DFT results

| crystal | system | functional | remark | result |
|---|---|---|---|---|
| oxygen interstitial near the heterointerface of an amorphous Al2O3 film on amorphous InGaZnO4 | 2.3 Å from interface 1 in a-InGaZnO4, bonded to 2 O for q = +2 and to 2 Ga + 1 Zn for q = -2 | HSE06 | one site in one model; the glass itself may hold the carrier; includes a wider rearrangement of the stack; the defect moves or rebonds away from this site; not converged with the cell's size; this method missed its lab check; includes rebonding | mass-weighted structural difference between the equilibrium geometries in charge states 0 and -2 10.2 amu^½ Å |
| H-covered AlN(000-1) | reaction In(CH3)3(g) + H* → In(CH3)2* + CH4(g) (exchange with a surface group; the molecule's C atom bonds to the surface group's H atom, and the rest of the molecule stays on the surface) at a surface N atom, H on three top atoms in four, 1.00 nm² cell | RPBE//r2SCAN+rVV10 | not checked against measurements | adsorption energy prior to reaction, negative for binding -0.44 eV; reaction energy ΔE, separated reactants → separated products -0.53 eV; E(adsorbed products) − E(separated reactants), before desorption -0.44 eV; E_des of the gaseous product -0.09 eV |
| SiF3CH3* → SiF2CH3* + F* on Mo(110) | - | rev-vdW-DF2 | DFT didn't follow the whole path | Si-F bond length in the transition state (breaking bond) 1.69 angstrom; magnitude of the imaginary vibrational wavenumber at the saddle point, slab kept rigid 83 1/cm; net Bader charge of the adsorbate at the transition state -0.53 e; zero-point energy contribution to the forward activation barrier -0.04 eV |
| Al_Ni defect 0.1 Å beneath the Ni/Si-terminated (010) surface of NiSi | crystal axes b, a, c in order of increasing length | rev-vdW-DF2 | this method missed its lab check on pure metals | E_f(Al_Ni) vs. solid Al and FM bulk Ni 0.37 eV; energy of segregation from the corresponding site 5.0 Å deep to this site (negative if favorable) -1.60 eV |
| Ti vacancy in a stack of amorphous HfO2 and amorphous SiO2 between TiN(001) electrodes with 1.7 more O per nm² | in the electrode's outer plane at interface 1 (with the amorphous HfO2), at a site bonded to 5 N + 1 O, 8.6×10¹³ per cm² | HSE06 | one site in one model; a hybrid's energy for a metal is a doubtful reference; not checked against measurements | formation energy at the electrode's Fermi level (against hcp Ti) 3.63 eV |
| gas-phase dissociation HfCp2Cl2 → HfCpCl2 + Cp | - | PBE0-D3(BJ)//ωB97X-D3(BJ) | not checked against measurements | dissociation energy at 0 K 3.87 eV |
| gaseous Sn(NH2)3⁺ | singlet, cation of: triamidotin | ωB97X-D3(BJ) | a structure keeps a stray imaginary mode | zero-point energy 2.039 eV |
| Ge(100)-(2×1) with 0.5 ML OH and 0.5 ML H (one of each on every dimer, OH all on one side of the row) | band of the symmetric C-H stretch of CH3 bonded to Si (3 modes per cell) at the reacting site after the step O-H* + SiMe3(NMe2) → O-SiMe3* + HNMe2, in-plane cell area of 1.3 nm² | rev-vdW-DF2 | the product may have lower forms | intensity-weighted band centre (harmonic) 2931 1/cm |